{"formula": "wurtzite GaN", "sg": "P6_3mc", "case": "complex formed by a substitutional Mg impurity at the Ga site and a substitutional In impurity at the Ga site, charge 0, spin 1/2, about C1 symmetry, nucleus: Ga with 4 N at 1.92 to 1.95 Å, 5.05 Å from the atom with the most spin", "xc": "PBEsol on HSE06 geometries", "remark": "may not be the lowest state of this charge; the cell is far too small for this state; not a gapped ground state in this method; sensitive to the k-mesh", "quadrupole coupling eQVzz/h of ⁶⁹Ga [MHz]": -8.88, "net spin on the atom (in its Voronoi cell) [electrons]": 0.001}